Crystal; Space group; Case; Method; Remark; Result
intermetallic HfTiAg2; P4mm; -; HSE06 hybrid DFT; -; "density of states N(E) averaged over approximately EF ± 0.2 eV 0.451 states/eV per atom; ⟨vF⟩ 4.948 10⁵ m/s"
intermetallic Hf2Au3; P4/nmm; -; PET-OMat-S (machine-learned potential); without LO-TO splitting; highest-frequency Γ mode without LO–TO splitting 157 cm⁻¹
SrSnGe (strontium tin germanide); P3m1; bismuth replacing tin (Bi_Sn), substitution level 1/9; DFT (PBEsol); -; calculated occupied-unoccupied gap 0.000 eV
intermetallic BaPt4Pd8; C2/m; neutral native platinum interstitial (Pt_i), 26-atom host supercell, chemical potentials taken from the elemental phases; HSE06 hybrid DFT; doubtful: it includes the strain energy of another functional's geometry; defect formation enthalpy ΔHf 1.9 eV
HfRhGe; P-62m; (10-10) surface, 17.0 Å film; r2SCAN meta-GGA; -; WF 4.0 eV
Sr2IrN2 (strontium iridium nitride); I4/mmm; -; TM; -; formation energy per atom -0.6 eV atom⁻¹
GaPbIO6; P312; (11-20) surface, 7.8 Å film; HSE06 hybrid DFT; -; conduction band minimum below the vacuum level 4.4 eV
intermetallic RhPt8Pd2; C2/m; (100) slab, 6.8 Å thick film; WC; doubtful: it includes the strain energy of another functional's geometry; surface energy 2.2 J/m^2
NiNb2S4Se2; -; 2D form; BEEF-vdW; -; WF 5.6 eV
YB6; Pm-3m; Re substituting for Y, 1 in 8; HSE06 hybrid DFT; -; energy of substitution 6.4 eV
Sr2Mn2SnO8 (strontium manganese tin oxide); C2/m; (110) slab, 15.5 Å thick film; DFT (PBEsol); -; calculated electronic band gap 0.8 eV
CuO2Br; R-3m; (11-20) slab, 9.4 Å thick film; HSE06 hybrid DFT; doubtful; WF 6.3 eV